DFT results

NbOI2-type monolayer NbOI2, at +4% strain along the halogen-bridged axis with the other axis held, uniform polarization reversal at fixed lattice / r²SCAN+rVV10 (remark: not checked against measurements) / polarization switching barrier 9.79 meV per 8-atom cell